Relaxed structures from a DFT study of a Ga vacancy near the interface of pseudomorphic Al0.25Ga0.75N on GaN(0001)

They can include metastable forms and reference structures, such as a clean host or a free molecule. Learned potentials proposed many of the starting structures, and made any amorphous part.

A periodic cell (Al40Ga279N320, charge +2, net moment 1 μB), relaxed in HSE06:
639
Lattice="12.7344 11.0283 0 -12.7344 11.0283 0 0 0 25.7721" pbc="T T T"
N 1.727 4.388 0.417
N 0.007 7.335 0.639
N 0.012 1.793 0.73
N -4.756 4.588 0.702
N -1.556 4.586 0.689
N -6.357 7.34 0.663
N -3.171 7.346 0.699
N 3.215 7.352 0.684
N 6.378 7.355 0.669
N -11.134 10.086 0.715
N -7.949 10.084 0.714
N -4.769 10.101 0.711
N -1.59 10.104 0.709
N 1.6 10.104 0.696
N 4.783 10.111 0.709
N 7.97 10.11 0.709
N 11.146 10.102 0.709
N -9.522 12.8 0.709
N -6.359 12.86 0.726
N -3.18 12.863 0.668
N 0.003 12.865 0.706
N 3.189 12.864 0.661
N 6.377 12.868 0.707
N 9.565 12.863 0.667
N -4.766 15.621 0.714
N -1.586 15.619 0.709
N 1.594 15.617 0.708
N 4.787 15.616 0.707
N -3.179 18.38 0.711
N 0.003 18.373 0.666
N 3.19 18.37 0.71
N 4.816 4.593 0.753
Ga 1.624 6.427 1.188
Ga 0.048 3.646 1.276
Ga -4.772 6.434 1.339
Ga 4.798 6.447 1.347
Ga -1.565 6.464 1.348
Ga -6.353 9.168 1.343
Ga 0.013 9.185 1.321
Ga 3.19 9.191 1.333
Ga 6.371 9.187 1.337
Ga -4.756 11.943 1.345
Ga -1.59 11.948 1.337
Ga 1.601 11.946 1.327
Ga 4.773 11.949 1.335
Ga 7.96 11.943 1.341
Ga -3.174 14.695 1.34
Ga 0.004 14.699 1.348
Ga 3.187 14.693 1.335
Ga -4.774 17.462 1.342
Ga -1.585 17.455 1.34
Ga 1.59 17.453 1.339
Ga 4.788 17.454 1.339
Ga 0.002 20.193 1.349
Ga -3.186 3.649 1.357
Ga 3.286 3.601 1.352
Ga -9.536 9.166 1.362
Ga -3.176 9.193 1.351
Ga 9.548 9.179 1.356
Ga -11.099 11.902 1.39
Ga -7.923 11.907 1.367
Ga 11.115 11.923 1.37
Ga -6.33 14.695 1.371
Ga 6.371 14.699 1.352
N 0.03 3.67 3.222
N 1.603 6.383 3.18
N -3.167 3.667 3.289
N 3.198 3.655 3.28
N -4.765 6.426 3.288
N -1.581 6.422 3.28
N 4.79 6.427 3.294
N -9.543 9.181 3.307
N -6.357 9.177 3.295
N -3.175 9.179 3.297
N 0.011 9.172 3.275
N 3.188 9.178 3.285
N 6.375 9.185 3.291
N 9.558 9.187 3.302
N -11.13 11.932 3.315
N -7.945 11.931 3.311
N -4.763 11.938 3.297
N -1.585 11.938 3.291
N 1.6 11.941 3.284
N 4.78 11.943 3.289
N 7.97 11.946 3.292
N 11.148 11.943 3.302
N -6.353 14.692 3.314
N -3.176 14.695 3.294
N 0.006 14.698 3.298
N 3.191 14.697 3.289
N 6.38 14.7 3.298
N -4.77 17.457 3.295
N -1.585 17.457 3.293
N 1.596 17.457 3.293
N 4.786 17.455 3.292
N 0.005 20.21 3.297
Ga 0.011 1.833 3.927
Ga -4.767 4.591 3.936
Ga -1.569 4.585 3.913
Ga 1.611 4.584 3.912
Ga 4.793 4.591 3.934
Ga -6.359 7.342 3.939
Ga -3.175 7.345 3.934
Ga 0.029 7.332 3.895
Ga 3.183 7.333 3.895
Ga 6.377 7.351 3.939
Ga -7.947 10.092 3.948
Ga -4.766 10.101 3.937
Ga -1.579 10.099 3.926
Ga 1.599 10.103 3.921
Ga 4.779 10.102 3.926
Ga 7.963 10.105 3.936
Ga 11.149 10.097 3.946
Ga -6.35 12.854 3.948
Ga -3.172 12.859 3.938
Ga 0.008 12.858 3.929
Ga 3.188 12.86 3.931
Ga 6.371 12.859 3.934
Ga 9.553 12.858 3.947
Ga -4.761 15.619 3.941
Ga -1.585 15.617 3.934
Ga 1.598 15.616 3.932
Ga 4.781 15.616 3.933
Ga -3.177 18.373 3.937
Ga 0.005 18.368 3.941
Ga 3.19 18.366 3.938
Ga -11.137 10.087 3.952
Ga -9.532 12.848 3.951
N 0.007 1.838 5.875
N -4.765 4.589 5.885
N -1.576 4.584 5.864
N 1.599 4.586 5.862
N 4.779 4.587 5.884
N -6.359 7.344 5.889
N -3.173 7.342 5.882
N 0.016 7.337 5.853
N 3.181 7.339 5.856
N 6.372 7.348 5.889
N -11.138 10.102 5.898
N -7.953 10.1 5.896
N -4.768 10.101 5.889
N -1.583 10.099 5.88
N 1.597 10.102 5.875
N 4.779 10.102 5.88
N 7.964 10.106 5.888
N 11.149 10.106 5.893
N -9.543 12.859 5.894
N -6.36 12.858 5.896
N -3.177 12.86 5.89
N 0.006 12.86 5.883
N 3.188 12.861 5.884
N 6.373 12.86 5.886
N 9.557 12.862 5.891
N -4.769 15.619 5.892
N -1.587 15.619 5.888
N 1.598 15.618 5.886
N 4.782 15.617 5.886
N -3.179 18.377 5.889
N 0.005 18.375 5.892
N 3.19 18.373 5.89
Ga -3.173 3.673 6.523
Ga 0.01 3.672 6.525
Ga 3.19 3.671 6.525
Ga -4.767 6.427 6.527
Ga -1.577 6.425 6.51
Ga 1.599 6.424 6.516
Ga 4.776 6.429 6.516
Ga -9.544 9.181 6.536
Ga -6.359 9.182 6.531
Ga -3.175 9.183 6.524
Ga 0.009 9.178 6.51
Ga 3.186 9.179 6.51
Ga 6.37 9.187 6.525
Ga 9.554 9.185 6.531
Ga -11.138 11.942 6.53
Ga -7.95 11.939 6.535
Ga -4.767 11.94 6.531
Ga -1.584 11.939 6.522
Ga 1.596 11.94 6.52
Ga 4.778 11.94 6.521
Ga 7.962 11.942 6.529
Ga 11.15 11.944 6.528
Ga -6.36 14.699 6.53
Ga -3.177 14.698 6.528
Ga 0.005 14.698 6.524
Ga 3.188 14.698 6.524
Ga 6.373 14.698 6.526
Ga -4.771 17.457 6.529
Ga -1.588 17.455 6.529
Ga 1.597 17.454 6.529
Ga 4.781 17.454 6.528
Ga 0.004 20.211 6.535
N -3.176 3.675 8.476
N 0.005 3.673 8.478
N 3.184 3.673 8.477
N -4.77 6.429 8.479
N -1.585 6.427 8.466
N 1.595 6.426 8.469
N 4.775 6.43 8.471
N -9.549 9.187 8.489
N -6.364 9.187 8.483
N -3.18 9.185 8.479
N 0.003 9.181 8.466
N 3.186 9.182 8.469
N 6.37 9.188 8.477
N 9.554 9.188 8.485
N -11.141 11.945 8.482
N -7.957 11.944 8.486
N -4.773 11.943 8.482
N -1.588 11.942 8.476
N 1.594 11.942 8.473
N 4.778 11.943 8.475
N 7.963 11.945 8.481
N 11.148 11.946 8.48
N -6.366 14.702 8.484
N -3.181 14.701 8.481
N 0.002 14.701 8.48
N 3.187 14.701 8.477
N 6.372 14.701 8.481
N -4.773 17.459 8.481
N -1.59 17.458 8.482
N 1.594 17.458 8.481
N 4.778 17.458 8.48
N 0.002 20.216 8.486
Ga 0.003 1.835 9.123
Ga -4.77 4.592 9.117
Ga -1.587 4.594 9.117
Ga 1.596 4.593 9.12
Ga 4.776 4.594 9.117
Ga -6.364 7.348 9.116
Ga -3.177 7.346 9.113
Ga 0.004 7.347 9.11
Ga 3.185 7.347 9.113
Ga 6.368 7.349 9.112
Ga -11.141 10.108 9.123
Ga -7.955 10.106 9.123
Ga -4.772 10.106 9.119
Ga -1.586 10.105 9.111
Ga 1.593 10.104 9.107
Ga 4.777 10.105 9.111
Ga 7.959 10.107 9.118
Ga 11.146 10.108 9.122
Ga -9.549 12.864 9.12
Ga -6.364 12.862 9.121
Ga -3.18 12.862 9.115
Ga 0.003 12.861 9.114
Ga 3.185 12.862 9.111
Ga 6.368 12.861 9.116
Ga 9.555 12.865 9.117
Ga -4.772 15.621 9.119
Ga -1.59 15.62 9.118
Ga 1.595 15.62 9.117
Ga 4.777 15.62 9.116
Ga -3.182 18.376 9.12
Ga 0.002 18.376 9.119
Ga 3.186 18.375 9.121
N 0 1.837 11.08
N -4.771 4.595 11.074
N -1.592 4.595 11.075
N 1.593 4.595 11.077
N 4.771 4.595 11.074
N -3.181 7.347 11.071
N 0 7.349 11.066
N 3.182 7.347 11.07
N -6.367 7.352 11.069
N 6.365 7.351 11.066
N -11.145 10.113 11.08
N -7.957 10.111 11.078
N -4.778 10.11 11.075
N -1.589 10.109 11.068
N 1.589 10.109 11.065
N 4.776 10.109 11.068
N 7.956 10.11 11.074
N 11.145 10.112 11.079
N -9.553 12.867 11.075
N -6.368 12.863 11.076
N -3.184 12.866 11.069
N -0.001 12.863 11.07
N 3.183 12.865 11.064
N 6.367 12.862 11.072
N 9.553 12.867 11.072
N -4.775 15.624 11.075
N -1.595 15.624 11.074
N 1.593 15.624 11.073
N 4.773 15.624 11.072
N -3.185 18.377 11.076
N -0.001 18.38 11.072
N 3.183 18.378 11.077
Ga -3.182 3.675 11.714
Ga 0 3.676 11.707
Ga 3.182 3.675 11.717
Ga -4.777 6.434 11.708
Ga -1.59 6.433 11.712
Ga 1.59 6.433 11.713
Ga 4.777 6.434 11.709
Ga -9.551 9.19 11.703
Ga -6.367 9.188 11.712
Ga -3.183 9.191 11.695
Ga 0 9.188 11.705
Ga 3.182 9.19 11.694
Ga 6.365 9.187 11.709
Ga 9.549 9.189 11.701
Ga -11.142 11.949 11.719
Ga -7.961 11.949 11.715
Ga -4.774 11.949 11.712
Ga -1.594 11.948 11.708
Ga 1.593 11.947 11.705
Ga 4.772 11.947 11.707
Ga 7.959 11.948 11.71
Ga 11.142 11.949 11.717
Ga -6.368 14.704 11.701
Ga -3.185 14.702 11.712
Ga -0.001 14.703 11.698
Ga 3.182 14.701 11.708
Ga 6.366 14.703 11.697
Ga -4.779 17.462 11.712
Ga -1.591 17.461 11.713
Ga 1.589 17.461 11.712
Ga 4.777 17.462 11.711
Ga -0.001 20.215 11.714
N -3.188 9.194 13.645
N 3.18 9.192 13.643
N -0.005 14.707 13.647
N 6.364 14.706 13.646
N -3.184 3.645 13.68
N 3.177 3.646 13.683
N -0.003 3.678 13.662
N -1.566 6.45 13.678
N 1.559 6.45 13.678
N -4.81 6.454 13.67
N 4.803 6.452 13.671
N -9.554 9.193 13.653
N -6.372 9.159 13.674
N -0.004 9.159 13.666
N 6.364 9.156 13.671
N 9.547 9.191 13.651
N -11.118 11.969 13.686
N -7.993 11.968 13.677
N -4.751 11.969 13.675
N -1.627 11.968 13.669
N 1.618 11.967 13.666
N 4.742 11.966 13.668
N 7.986 11.966 13.672
N 11.113 11.968 13.684
N -6.372 14.707 13.651
N -3.189 14.673 13.674
N 3.18 14.671 13.669
N -4.81 17.48 13.674
N -1.566 17.48 13.674
N 1.558 17.48 13.673
N 4.802 17.481 13.672
N -0.003 20.185 13.676
Ga -0.003 1.846 14.303
Ga -4.784 4.599 14.281
Ga -1.591 4.596 14.297
Ga 1.585 4.597 14.3
Ga 4.775 4.599 14.288
Al -6.373 7.356 14.271
Ga -3.191 7.36 14.28
Al -0.003 7.359 14.267
Ga 3.184 7.359 14.283
Al 6.363 7.354 14.274
Ga -11.145 10.108 14.289
Ga -7.964 10.113 14.29
Ga -4.779 10.113 14.285
Ga -1.597 10.114 14.281
Ga 1.59 10.113 14.28
Ga 4.77 10.111 14.282
Ga 7.955 10.109 14.285
Ga 11.137 10.106 14.286
Al -9.552 12.869 14.277
Ga -6.372 12.873 14.293
Al -3.188 12.87 14.273
Ga -0.004 12.87 14.283
Al 3.179 12.868 14.268
Ga 6.362 12.87 14.283
Al 9.545 12.867 14.271
Ga -4.782 15.624 14.29
Ga -1.595 15.623 14.287
Ga 1.585 15.623 14.285
Ga 4.771 15.624 14.283
Ga -3.188 18.382 14.287
Al -0.004 18.38 14.274
Ga 3.179 18.383 14.286
N -4.816 4.585 16.242
N 4.799 4.584 16.248
N -6.376 7.359 16.169
N -3.195 7.398 16.24
N -0.006 7.364 16.164
N 3.183 7.394 16.242
N 6.359 7.354 16.173
N -4.755 10.101 16.245
N -1.63 10.1 16.239
N 1.617 10.099 16.238
N 4.741 10.097 16.24
N 7.983 10.094 16.245
N 11.106 10.091 16.247
N -9.555 12.871 16.177
N -3.193 12.873 16.171
N -0.007 12.906 16.241
N 3.177 12.871 16.165
N 6.361 12.906 16.242
N 9.542 12.868 16.171
N -1.571 15.609 16.246
N 1.554 15.609 16.243
N 4.797 15.61 16.242
N -3.192 18.416 16.247
N -0.007 18.383 16.172
N 3.177 18.419 16.246
N -0.004 1.883 16.282
N -1.563 4.58 16.274
N 1.551 4.581 16.275
N -11.118 10.094 16.252
N -7.997 10.101 16.252
N -6.378 12.91 16.255
N -4.817 15.609 16.251
Ga -3.205 3.669 16.829
Ga 3.188 3.671 16.843
Ga -4.793 6.446 16.839
Ga -1.594 6.46 16.826
Ga 1.582 6.46 16.831
Al -9.554 9.191 16.843
Ga -6.374 9.189 16.845
Al -3.193 9.204 16.835
Ga -0.006 9.199 16.837
Al 3.179 9.201 16.836
Ga 6.358 9.184 16.844
Al 9.541 9.189 16.841
Ga -11.128 11.949 16.843
Ga 11.119 11.946 16.834
Ga -4.776 11.961 16.847
Ga -1.607 11.961 16.842
Ga 1.592 11.958 16.841
Ga 4.76 11.956 16.84
Ga 7.953 11.951 16.841
Ga -3.193 14.702 16.848
Al -0.008 14.708 16.84
Ga 3.175 14.699 16.841
Al 6.355 14.708 16.836
Ga -4.791 17.468 16.849
Ga -1.593 17.467 16.846
Ga 1.578 17.467 16.844
Ga 4.775 17.469 16.842
Ga -0.006 20.209 16.845
Al -0.005 3.684 16.879
Ga 4.777 6.441 16.853
Ga -7.971 11.957 16.858
Al -6.377 14.712 16.854
N -9.554 9.192 18.74
N -3.197 9.209 18.731
N 3.177 9.206 18.728
N 9.54 9.19 18.738
N -0.012 14.712 18.735
N 6.354 14.709 18.732
N -3.213 3.639 18.797
N 3.185 3.644 18.809
N -0.008 3.688 18.849
N 4.797 6.45 18.817
N -4.819 6.462 18.802
N -1.577 6.482 18.79
N 1.555 6.485 18.789
N -6.378 9.164 18.807
N -0.01 9.171 18.794
N 6.358 9.155 18.804
N -11.1 11.962 18.817
N -8.008 11.98 18.826
N -4.758 11.98 18.808
N -1.636 11.979 18.801
N 1.615 11.976 18.8
N 4.735 11.975 18.8
N 7.982 11.968 18.804
N 11.091 11.958 18.803
N -6.389 14.716 18.757
N -3.2 14.677 18.81
N 3.173 14.673 18.801
N -4.82 17.483 18.811
N -1.569 17.484 18.806
N 1.551 17.484 18.804
N 4.8 17.484 18.803
N -0.007 20.184 18.809
Ga -0.007 1.779 19.35
Ga -1.665 4.644 19.337
Ga -4.812 4.604 19.397
Ga 4.77 4.599 19.443
Ga 1.646 4.656 19.363
Al -6.381 7.363 19.402
Ga -3.207 7.389 19.395
Al -0.008 7.38 19.395
Ga 3.185 7.388 19.411
Al 6.357 7.357 19.411
Ga -11.137 10.09 19.405
Ga -7.974 10.114 19.41
Ga -4.782 10.122 19.404
Ga -1.607 10.123 19.401
Ga 1.591 10.119 19.403
Ga 4.762 10.116 19.403
Ga 7.953 10.105 19.404
Ga 11.121 10.09 19.404
Al -9.554 12.886 19.435
Ga -6.376 12.885 19.419
Al -3.195 12.877 19.407
Ga -0.009 12.882 19.404
Al 3.174 12.873 19.402
Ga 6.355 12.878 19.401
Al 9.532 12.866 19.399
Ga -4.796 15.626 19.418
Ga -1.597 15.623 19.407
Ga 1.574 15.622 19.404
Ga 4.767 15.624 19.401
Ga -3.195 18.385 19.407
Al -0.009 18.377 19.404
Ga 3.176 18.386 19.404
N -1.598 4.604 21.348
N -6.379 7.364 21.295
N -0.023 7.374 21.274
N 6.354 7.355 21.302
N -3.201 12.878 21.298
N 3.178 12.873 21.293
N 9.549 12.875 21.298
N -0.009 18.382 21.298
N -0.004 1.867 21.366
Al -0.012 3.7 21.377
N -4.818 4.587 21.364
N 1.551 4.625 21.356
N 4.739 4.571 21.433
N -3.202 7.408 21.359
N 3.181 7.409 21.354
N -11.117 10.092 21.371
N -8.006 10.108 21.374
N -4.76 10.108 21.365
N -1.638 10.108 21.358
N 1.615 10.101 21.361
N 4.741 10.104 21.359
N 7.986 10.097 21.366
N 11.105 10.098 21.372
N -9.576 12.913 21.352
N -6.388 12.918 21.382
N -0.01 12.912 21.363
N 6.366 12.911 21.363
N -4.843 15.609 21.382
N -1.577 15.609 21.368
N 1.549 15.609 21.365
N 4.799 15.61 21.363
N -3.195 18.421 21.369
N 3.176 18.42 21.365
Ga -3.208 3.673 21.942
Ga -1.592 6.48 21.933
Ga -4.796 6.454 21.957
Ga 1.567 6.498 22.031
Ga 4.761 6.457 21.982
Al -9.551 9.186 21.967
Ga -6.376 9.194 21.966
Al -3.196 9.217 21.958
Ga -0.012 9.203 21.968
Al 3.178 9.207 21.97
Ga 6.355 9.188 21.967
Al 9.539 9.189 21.965
Ga -11.131 11.939 21.96
Ga -7.975 11.966 21.982
Ga -4.781 11.967 21.972
Ga -1.611 11.967 21.966
Ga 1.59 11.961 21.966
Ga 4.76 11.959 21.965
Ga 7.953 11.952 21.965
Ga 11.12 11.951 21.953
Al -6.406 14.715 21.997
Ga -3.205 14.704 21.971
Al -0.013 14.71 21.968
Ga 3.172 14.699 21.965
Al 6.353 14.708 21.959
Ga -4.798 17.472 21.974
Ga -1.596 17.465 21.969
Ga 1.577 17.464 21.967
Ga 4.775 17.467 21.964
Ga -0.007 20.202 21.965
Ga 3.09 3.71 22.058
N -3.17 3.645 23.912
N -4.81 6.462 23.921
N -1.571 6.491 23.896
N 4.802 6.47 23.936
N 1.548 6.628 23.887
N -9.539 9.176 23.863
N -6.372 9.158 23.925
N -3.199 9.223 23.855
N -0.036 9.2 23.921
N 3.204 9.24 23.857
N 6.371 9.164 23.925
N 9.547 9.195 23.862
N -11.091 11.925 23.925
N -8.013 11.982 23.941
N -4.761 11.985 23.932
N -1.643 11.993 23.923
N 1.622 11.982 23.922
N 4.751 11.987 23.923
N 8.012 11.98 23.925
N 11.133 11.994 23.922
N -6.44 14.718 23.893
N -3.213 14.677 23.929
N -0.012 14.712 23.863
N 3.179 14.67 23.923
N 6.365 14.706 23.856
N -4.821 17.488 23.931
N -1.567 17.483 23.927
N 1.555 17.482 23.926
N 4.813 17.478 23.923
N -0.004 20.173 23.928
N 2.987 3.676 24.188
Ga -4.832 4.61 24.529
Al -6.376 7.359 24.538
Ga -3.219 7.423 24.524
Al 0.033 7.386 24.504
Ga 3.15 7.379 24.489
Al 6.361 7.367 24.542
Ga -11.12 10.03 24.542
Ga -7.96 10.102 24.537
Ga -4.785 10.129 24.532
Ga -1.606 10.141 24.527
Ga 1.594 10.114 24.509
Ga 4.774 10.126 24.527
Ga 7.959 10.112 24.53
Ga 11.125 10.064 24.537
Al -3.196 12.881 24.542
Ga -0.005 12.878 24.525
Al 3.182 12.87 24.534
Ga 6.369 12.873 24.529
Ga -4.807 15.629 24.535
Ga -1.602 15.62 24.529
Ga 1.579 15.617 24.528
Ga 4.768 15.619 24.528
Ga -3.192 18.378 24.532
Al -0.006 18.363 24.541
Ga 3.187 18.365 24.532
Ga 0.047 1.546 24.646
Ga 4.744 4.655 24.6
Ga -1.871 4.804 24.625
Al -9.56 12.808 24.61
Ga -6.38 12.884 24.55
Al 9.555 12.87 24.552
N 1.722 3.967 24.827
